First-principles data

## wurtzite GaN with Ca on 4.17% of the cation sites and Zr on 4.17% of the cation sites, stress-free, one quasi-random Ga44Ca2Zr2N48 cell
r2SCAN+rVV10 results
crystallographic density: 5.925 g/cm3
effective polar phonon frequency for E ⊥ c: 542 cm⁻¹
ω_eff,∥ of the polar phonons (∥ c): 505 cm⁻¹

## polar o-phase of HfO2 (Pca2₁), (101) film, biaxial in-plane strain of +2%
r2SCAN+rVV10 results
crystallographic density: 10.318 g/cm3
effective frequency of the polar phonons: 290 cm⁻¹

## TiAl3 in I4/mmm, Al randomly substituted for Ti, D0₂₂-type, defect concentration 25% on the titanium sublattice, 6.2 per 100 sites overall
DFT-PBEsol results
volumetric mass density: 3.25 g/cm3
(V − V_perfect)/V_perfect at equal number of lattice sites (uncertainty ≥ 0.5 pp): 1.3 %

## tetragonal (P42/nmc) Hf0.5Zr0.5O2 with Y on 6.25% of the cation sites, Gd on 6.25% of the cation sites and compensating vacancies on 3.12% of the O sites, stress-free, one quasi-random Hf14Zr14Y2Gd2O62 cell
r2SCAN+rVV10 results
remark: the tetragonal cell is distorted, and is tetragonal only on average; nearer to cubic than to tetragonal
crystallographic density: 8.098 g/cm3
effective frequency of the polar phonons: 257 cm⁻¹

## monoclinic (P21/c) HfO2 with Lu on 3.12% of the cation sites and Ta on 3.12% of the cation sites, stress-free, one quasi-random Hf30LuTaO64 cell
r2SCAN+rVV10 results
crystallographic density: 10.198 g/cm3
effective frequency of the polar phonons: 344 cm⁻¹

## HfO2 (polar orthorhombic, Pca2_1) co-doped with Al on 12.5% and Ce on 6.25% of cation sites, with charge-compensating vacancies on 3.12% of the O sublattice, fully relaxed, single Hf26Al4Ce2O62 SQS
r2SCAN+rVV10 results
crystallographic density: 9.501 g/cm3
effective frequency of the polar phonons: 279 cm⁻¹

## wurtzite GaN with La on 41.7% of the cation sites, stress-free, one quasi-random Ga28La20N48 cell
r2SCAN+rVV10 results
crystallographic density: 6.235 g/cm3
effective polar phonon frequency for E ⊥ c: 317 cm⁻¹
ω_eff,∥ of the polar phonons (∥ c): 317 cm⁻¹

## TiN in Fm-3m, Cl randomly substituted for N, 12.0 defects per 100 lattice sites, i.e. 24% of the N sublattice
DFT-PBEsol results
volumetric mass density: 5.14 g/cm3
(V − V_perfect)/V_perfect at equal number of lattice sites (uncertainty ≥ 0.5 pp): 15.9 %

## barium-doped Hf0.5Zr0.5O2 in the polar Pca2_1 phase, Ba on 3.12% of cation sites with compensating V_O on 1.56% of O sites, (001) layer biaxially strained by 0%, one Zr16Hf15BaO63 quasirandom cell, no configurational averaging
r2SCAN+rVV10 results
crystallographic density: 8.102 g/cm3
effective frequency of the polar phonons: 302 cm⁻¹

## NbSi2 in P6222, Nb lattice sites left vacant at random, 3.2 defects per 100 lattice sites, i.e. 10% of the Nb sublattice
DFT-PBEsol results
volumetric mass density: 5.43 g/cm3
(V − V_perfect)/V_perfect at equal number of lattice sites (uncertainty ≥ 0.5 pp): -0.9 %

## wurtzite AlN with Sc on 41.7% of the cation sites, (0001) film at -3% biaxial strain, one quasi-random Al28Sc20N48 cell
r2SCAN+rVV10 results
crystallographic density: 3.483 g/cm3
effective polar phonon frequency for E ⊥ c: 622 cm⁻¹
ω_eff,∥ of the polar phonons (∥ c): 536 cm⁻¹

## tetragonal (P42/nmc) ZrO2 with La on 12.5% of the cation sites and compensating vacancies on 3.12% of the O sites, with the dopants clustered on neighbouring sites, Zr28La4O62 cell at its equilibrium lattice parameters
r2SCAN+rVV10 results
remark: the tetragonal cell is distorted, and is tetragonal only on average; the atoms moved further after the cell was relaxed, which leaves some stress
crystallographic density: 6.111 g/cm3
effective frequency of the polar phonons: 252 cm⁻¹